| Crystal | Space group | System | Theory | Number of vacant Al sites left | Number of vacant As sites left | Number of atoms left out of place (interstitial, shifted or on another element's site) | Number of atoms that took a like atom's site | Final distance of the struck atom from its site [Å] |
|---|---|---|---|---|---|---|---|---|
| aluminum arsenide | F-43m | struck Al lattice atom, PKA bonded to 4 As, 144-atom supercell, T = 0 K, recoil about 3° off [111] and 3° from the direction to a bonded neighbor, impact parameter 0.1 Å with the As atom 2.5 Å ahead, single trajectory at a PKA energy of 24.8 eV | r2SCAN molecular dynamics | 1 | 1 | 3 | 0.00 | 4.8 |